Calculated properties

At the CCSD(T)//ωB97X-D3(BJ) level, the gas-phase ion-pair formation e⁻ + CoMe(CO)3 → CoMe(CO)2⁻ + CO⁺ + e⁻ (remark: not checked against measurements; some of this molecule's thresholds have a large triples correction; a ground state's spin is unsure) shows a 0 K thermochemical limit for the reaction of 14.05 eV.

At the rev-vdW-DF2 level, the reaction CCHCHCC* → CHCHC* + C2* on Si/Ti-terminated Ti5Si3(0001) (remark: the program warned about an electronic state) shows a stretched C–C distance of the dissociating bond in the transition state of 1.80 angstrom, a transition-state imaginary-mode wavenumber with immobile slab atoms, sign dropped of 171 cm⁻¹ and a zero-point vibrational energy correction to the forward reaction barrier of -0.08 eV.

According to r2SCAN+rVV10//rev-vdW-DF2, the reaction Ni(iPr-amd)2* + H* → Ni(iPr-amd)* + HiPr-amd* on Al-terminated NiAl(100) (HiPr-amd: N,N'-diisopropylacetamidine, iPr-amd: N,N'-diisopropylacetamidinate) (remark: the same calculation in rev-vdW-DF2 missed its lab check; an adsorbed state has a lower form, perhaps behind a barrier; the path may rise further; a lower minimum lies just before the saddle; only an estimate, as no saddle converged; the top lies below the separated reactants or products) has an Ea relative to separately adsorbed reactants of -0.99 eV.

According to DFT (r2SCAN), a complex of S at the O position and Sn at the Hf position (S(O)–Sn(Hf)) in m-hafnium dioxide (charge state -2, at the O site coordinated by 3 Hf at 2.04–2.14 Å) has a Bader partial charge q on one oxygen atom lying 5.3 Å from the defect center of -1.29 e.

At the PBEsol ΔSCF on HSE06 geometries level, an O atom (bonded to 2 Si at 1.62 to 1.63 Å with an angle of 137°; 3.5 Å from the defect's centre; 3.0 Å into the amorphous SiO2 from the interface) at a Si dangling bond (backed by three Si, a centre of the Pb family) with added NH2 (charge 0; 0.1 Å into the amorphous SiO2 from the interface) in a stack of SiO2 on Si(001) (model 3) (remark: atoms' shifts narrowly missed their lab check; one small model of the interface) shows an O 1s binding energy shift relative to the average inside the defect-free amorphous SiO2 of -0.08 eV, an O 1s core-level shift in the initial-state approximation, relative to the average for atoms inside the amorphous SiO2 in the absence of the defect of 0.07 eV and an O 1s binding energy shift arising from final-state effects, relative to the average line inside the amorphous SiO2 in the absence of the defect of -0.15 eV.

According to r2SCAN+rVV10, the reaction O-AlEt2* + OH → O-AlEt(OH)* + Et (ligand's substitution by a radical; following O-H* + AlEt3 → O-AlEt2* + C2H6; the grafted Al is bonded to one O and one OH of the surface) on α-cristobalite SiO2(101) with 4.9 Q3 silanols (single Si-OH) per nm² (1.63 nm² surface cell) (remark: the surface has already gained unpaired spins) has a zero-point vibrational energy (ZPVE) correction to the barrier height, measured from the adsorbed state of -0.03 eV and a zero-point correction to E_ads before reaction of 0.08 eV.

According to RPBE on r2SCAN geometries, Ge at the Al position (Ge(Al)) in Ti2AlC (P63/mmc) (remark: not checked against measurements) has a Ge impurity formation energy, referenced to bulk Ge and bulk Al of -0.47 eV.

At the DFT-PBEsol level, Hf at the Mo(110)/TiN(111) coincidence interface with N-terminated TiN (areal solute density 1/0.98 nm⁻², commensurate 14:13 surface cells, θ = 0.8°, ε(TiN) = 0.2%, -2.7%) (remark: not checked against measurements; an idealized interface, with no sites tried inside the TiN) shows a segregation energy at the most stable site, relative to a substitutional site in bulk Mo (negative = favorable segregation) of -1.22 eV.

According to hybrid DFT (HSE06), an O vacancy near the interface of orthorhombic HfO2(100) on amorphous Al2O3 (5.8 Å into the orthorhombic HfO2 from interface 2, at a site bonded to 3 Hf, Fermi level at the VBM of orthorhombic HfO2, against O2 molecules) (remark: one site in one model; not checked against measurements) has an E^f (q = +2) of -1.23 eV, an E^f (q = +1) of 2.45 eV, an E^f (q = 0) of 6.59 eV, an E^f (q = -1) of 12.03 eV and an E^f (q = -2) of 17.38 eV.

According to r2SCAN ΔSCF, a complex of F at the O position and F at the O position (F(O)–F(O)) in bromellite (beryllia) (charge -2, atom: Be with 2 O at 1.74 to 1.83 Å, 2 Be at 2.05 to 2.20 Å and 1 F at 2.12 Å, 1.2 Å from the defect) (remark: such values missed their lab check, which had only other elements) has a binding-energy shift of the Be 1s photoemission peak from its position in the defect-free material of -2.86 eV.

According to LAK on r2SCAN geometries, a Zn atom (bonded to 4 O at 1.92 to 2.02 Å) in amorphous ternary oxide containing gallium and zinc in a mole ratio of 1 to 5 (quenched structure 3, no defects) (remark: such values missed their lab check; a learned potential made the glass) has an electric quadrupole interaction constant C_Q(⁶⁷Zn) of 19.9 MHz.

At the DFT-PBEsol level, the band of the symmetric C-H stretch of CH3 bonded to Al (5 modes per cell) at the reacting site after the step O-SiMe3* + Al2Me6 → O-Al2Me5* + SiMe4 (earlier: SiMe3(NMe2) binds at O-H and loses NMe2 as HNMe2) on hydroxylated α-Al2O3(0001) with a bridging OH density of 15.3 nm⁻² (cell area 1.4 nm²) (remark: not checked against measurements; the product may have lower forms; rough, from few k-points) shows an in-plane infrared intensity Ix + Iy per cell of 69 km/mol.